First-principles data

1. InGaTeSe [#156]: r²SCAN+rVV10 monolayer thickness between outermost atomic centers 5.17 Å, lattice strain on going from bulk to free-standing monolayer -0.5 %, bulk layer spacing d 8.40 Å, minimum interatomic separation between neighbouring layers 4.01 Å
2. Co2MnTe3 [P21/m]: r²SCAN+rVV10 monolayer thickness between outermost atomic centers 3.75 Å, bulk layer spacing d 6.66 Å, minimum interatomic separation between neighbouring layers 3.78 Å
3. Ba2Ni2Ir [#166]: r²SCAN+rVV10 monolayer thickness between outermost atomic centers 4.83 Å, lattice strain on going from bulk to free-standing monolayer 0.4 %, bulk layer spacing d 9.28 Å, minimum interatomic separation between neighbouring layers 4.34 Å
4. NbSe2Br2 [#12]: r²SCAN+rVV10 monolayer thickness between outermost atomic centers 4.36 Å, lattice strain on going from bulk to free-standing monolayer 0.0 %, bulk layer spacing d 6.60 Å, minimum interatomic separation between neighbouring layers 3.59 Å
5. BaNbAs [#129]: r²SCAN+rVV10 monolayer thickness between outermost atomic centers 6.57 Å, lattice strain on going from bulk to free-standing monolayer 0.4 %, bulk layer spacing d 11.07 Å, minimum interatomic separation between neighbouring layers 5.22 Å
6. Ta2PdSe2S4 [C2/m]: r²SCAN+rVV10 monolayer thickness between outermost atomic centers 3.52 Å, bulk layer spacing d 5.97 Å, minimum interatomic separation between neighbouring layers 3.50 Å
7. Sr2NiGa [#160]: r²SCAN+rVV10 monolayer thickness between outermost atomic centers 3.93 Å, lattice strain on going from bulk to free-standing monolayer 1.8 %, bulk layer spacing d 8.13 Å, minimum interatomic separation between neighbouring layers 4.65 Å
8. YCoB [#129]: r²SCAN+rVV10 monolayer thickness between outermost atomic centers 4.44 Å, lattice strain on going from bulk to free-standing monolayer -0.4 %, bulk layer spacing d 7.58 Å, minimum interatomic separation between neighbouring layers 3.93 Å
9. In3Se4 [R-3m]: r²SCAN+rVV10 monolayer thickness between outermost atomic centers 9.75 Å, lattice strain on going from bulk to free-standing monolayer -0.2 %, bulk layer spacing d 12.75 Å, minimum interatomic separation between neighbouring layers 3.80 Å
10. TiCl2F [#71]: r²SCAN+U+rVV10 monolayer thickness between outermost atomic centers 3.39 Å, bulk layer spacing d 5.90 Å, minimum interatomic separation between neighbouring layers 3.65 Å
11. PdTe4 [Pmna]: r²SCAN+rVV10 monolayer thickness between outermost atomic centers 4.14 Å, bulk layer spacing d 7.01 Å, minimum interatomic separation between neighbouring layers 3.50 Å
12. AgPd2F11 [#72]: r²SCAN+rVV10 monolayer thickness between outermost atomic centers 4.15 Å, bulk layer spacing d 5.10 Å, minimum interatomic separation between neighbouring layers 2.59 Å